formula  system  theory  remark  result
Si0.5Ge0.5(100)-(2×1), with one Cl on each dimer atom  one impact of a neutral 15 eV Ar atom, incident along the normal, aimed at a point 0.1 Å from the middle of the widest gap between the top atoms, on a line that passes 1.85 Å from Ge 1.2 Å below the top and 0.23 Å from Ge 2.5 Å below the top, slab at 0 K, depths below the host's highest atom, negative above it  r2SCAN molecular dynamics  one trajectory, not a mean  gain in potential energy (at 245.1 fs) 8.46 eV; gain in potential energy (at 287.1 fs) 7.14 eV; gain in potential energy (at 371.1 fs) 7.13 eV
F/Si(100) at a coverage of 13.5 atoms/nm² (starting from the clean p(2×2) buckled-dimer surface)  one impact of a neutral 25 eV Kr atom, normal incidence, impact parameters 0.72 Å to F (1.0 Å above the surface) and 1.81 Å to Si (0.2 Å below), slab at 0 K, depth measured from the topmost host atom, positive inward  r2SCAN molecular dynamics  the total energy wasn't well conserved; one trajectory, not a mean  gain in potential energy (at 583 fs) 6.94 eV; gain in potential energy (at 667 fs) 6.79 eV
bromine-modified reconstructed m-HfO$_{2}$(001), with O replaced by 2 Br (0.9 per 100 Å²)  recoil ejection of Br from the surface, 6.328 eV primary knock-on atom Br, 0.69 Å deeper than the outermost atom, 3 Br–Hf bonds to the slab, directed along the normal toward vacuum, 1.06 nm² cell, 0 K, one simulation  r2SCAN molecular dynamics  -  gain in potential energy (at 14.59 fs) 0.58 eV; gain in potential energy (at 27.07 fs) 1.49 eV; gain in potential energy (at 43.81 fs) 2.60 eV; gain in potential energy (at 61.81 fs) 3.51 eV; gain in potential energy (at 82.81 fs) 4.25 eV; gain in potential energy (at 106.81 fs) 4.77 eV
clean Mo(110) + 4.8 Cl/nm²  recoil ejection of Cl from the surface, 4.749 eV primary knock-on atom Cl, 0.01 Å deeper than the outermost atom, 3 Cl–Mo bonds to the slab, directed along the normal toward vacuum, 0.84 nm² cell, 0 K, one simulation  r2SCAN molecular dynamics  -  gain in potential energy (at 10.28 fs) 0.63 eV; gain in potential energy (at 22.4 fs) 1.68 eV; gain in potential energy (at 36.72 fs) 2.58 eV; gain in potential energy (at 50.86 fs) 3.14 eV; gain in potential energy (at 71.02 fs) 3.59 eV; gain in potential energy (at 94.45 fs) 3.81 eV
clean Al(111) + 7.3 O/nm²  recoil ejection of O from the surface, one trajectory with 10.56 eV imparted along the outward normal to the topmost atom, O, held to the surface by 3 O-Al bonds, 0.83 nm² surface cell at 0 K  r2SCAN molecular dynamics  -  gain in potential energy (at 4.87 fs) 1.34 eV; gain in potential energy (at 10.37 fs) 3.98 eV; gain in potential energy (at 15.98 fs) 5.84 eV; gain in potential energy (at 24.37 fs) 6.97 eV; gain in potential energy (at 34.43 fs) 7.68 eV; gain in potential energy (at 44.12 fs) 8.14 eV
pristine NiAl(110) after an uptake of 4.3 Cl atoms nm⁻²  recoil ejection of Al from the surface, kick along the outward normal to the Al atom, which has 6 Al-Ni, 4 Al-Al and 1 Al-Cl bonds to the surface and lies 1.92 Å below the highest atom, 0.92 nm² cell at 0 K, one trajectory after a recoil of 9.264 eV  r2SCAN molecular dynamics  -  gain in potential energy (at 6.7 fs) 0.69 eV; gain in potential energy (at 13.94 fs) 2.41 eV; gain in potential energy (at 22.16 fs) 2.70 eV; gain in potential energy (at 30.9 fs) 3.07 eV; gain in potential energy (at 40.14 fs) 3.88 eV; gain in potential energy (at 51.67 fs) 4.77 eV
α-quartz SiO$_{2}$(0001) with 9.7 geminal silanols per nm² and an OH-for-Cl exchange density of 6.3 nm⁻²  one impact of a neutral 50 eV Ar atom, normal incidence, impact parameters 1.52 Å to Cl (0.7 Å above the surface) and 1.33 Å to O (2.2 Å below), slab at 0 K, depth measured from the topmost host atom, positive inward  r2SCAN molecular dynamics  the total energy wasn't well conserved; one trajectory, not a mean  gain in potential energy (at 441.3 fs) 12.87 eV
reconstructed F-terminated a-Al$_{2}$O$_{3}$ surface  one impact of a neutral 50 eV Ar atom, at normal incidence onto a 0 K slab, aimed 0.1 Å from the highest Al, flight line 0.84 Å from F (1.3 Å above the top) and 0.10 Å from Al (at the top), depth below the top host atom, heights above it negative  r2SCAN molecular dynamics  one trajectory, not a mean; a learned potential made the glass  gain in potential energy (at 511.5 fs) 9.79 eV
rearranged form of amorphous Si3N4 with F and NH  one impact of a neutral 25 eV H atom, incident along the normal, aimed at a point 0.1 Å from the highest Si atom, on a line that passes 0.69 Å from F 0.6 Å above the top and 0.10 Å from Si 0.8 Å below the top, slab at 0 K, depths below the host's highest atom, negative above it  r2SCAN molecular dynamics  one trajectory, not a mean; a learned potential made the glass  gain in potential energy (at 6.1 fs) 9.38 eV; gain in potential energy (at 7.1 fs) 3.32 eV; gain in potential energy (at 9.1 fs) 2.82 eV; gain in potential energy (at 11.8 fs) 19.51 eV; gain in potential energy (at 14.9 fs) 1.58 eV; gain in potential energy (at 16.9 fs) 1.51 eV
1L-WSe$_{2}$  one impact of a neutral 35 eV Ar atom, along the surface normal, projectile path 0.51 Å from Se at the top and 1.48 Å from W 1.7 Å down from the top, 0 K slab, depths from the highest atom of the host, negative above it  r2SCAN molecular dynamics  one trajectory, not a mean  gain in potential energy (at 1 fs) -0.01 eV; gain in potential energy (at 6 fs) 0.08 eV; gain in potential energy (at 11 fs) 0.95 eV; gain in potential energy (at 16.2 fs) 5.84 eV; gain in potential energy (at 23.9 fs) 21.42 eV; gain in potential energy (at 34.7 fs) 11.23 eV
initially bare W(110), then modified (added H: 4.7 per nm²)  recoil ejection of WH from the surface, kick along the outward normal to the group WH as a whole with ligands that it shared with its neighbours, which has 10 W-W, 1 W-H and 2 H-W bonds to the surface and whose W lies 1.11 Å below the highest atom, 0.85 nm² cell at 0 K, one trajectory after a recoil of 11.4 eV  r2SCAN molecular dynamics  -  gain in potential energy (at 16.19 fs) 1.30 eV; gain in potential energy (at 31.59 fs) 2.88 eV; gain in potential energy (at 48.84 fs) 4.45 eV; gain in potential energy (at 70.84 fs) 6.40 eV; gain in potential energy (at 95.04 fs) 7.92 eV; gain in potential energy (at 125.43 fs) 9.13 eV